Calculated properties

tetragonal NaNbO3 (No. 127)
functional: DFT (PBEsol)
remark: doubtful
electron band mass: 0.40 m₀

Y3Sc2InN6 (No. 8)
functional: DFT-LDA
electron band mass: 0.30 m₀

WMoO6 (P21/m), -0.8% uniaxial strain along [010]
functional: rev-vdW-DF2
electron band mass: 0.53 m₀

Ag3Cu3N2 (P-4m2)
functional: PBEsol+D3
remark: doubtful
electron band mass: 0.63 m₀

TiSnS4 (No. 82)
functional: DFT (PBEsol)
electron band mass: 0.65 m₀

Ruddlesden–Popper Sr3Ti2O7, -1% (001) biaxial strain
functional: AM05
electron band mass: 0.57 m₀

cubic perovskite YAlO3
functional: AM05
electron band mass: 0.45 m₀

Li2NbBiO6 (No. 148), +0.75% (0001) biaxial strain
functional: SCAN
electron band mass: 0.65 m₀

MgInAlO4 (No. 160), 3 GPa
functional: RPBE
electron band mass: 0.32 m₀

ordered Rb0.5Na0.5H (No. 123)
functional: PBE+SOC
electron band mass: 0.46 m₀

La4N3F3 (No. 10), -4.5% biaxial strain in (001), no Poisson relaxation
functional: DFT (PBE)
electron band mass: 0.67 m₀

Ga3P2As (No. 156)
functional: LDA+SOC
electron band mass: 0.08 m₀

LaLuGa2O6 (No. 121)
functional: r2SCAN meta-GGA
electron band mass: 0.84 m₀

TiSiO4 (No. 166)
functional: DFT (PBE)
electron band mass: 1.26 m₀

ordered Ga0.5Al0.5N (No. 156)
functional: r2SCAN meta-GGA
electron band mass: 0.27 m₀

CsRbZrF6 (No. 156)
functional: LAK
electron band mass: 2.89 m₀